With HSEsol, we obtain for Y₂Co₂Te (P6̄m2) (remark: doubtful; without LO-TO splitting) a highest Γ-point phonon frequency of 259 1/cm.
With HISS, we obtain for Mn4GaC (I422) (remark: not the ground state; doubtful; without LO-TO splitting) a highest Γ-point phonon frequency of 496 1/cm.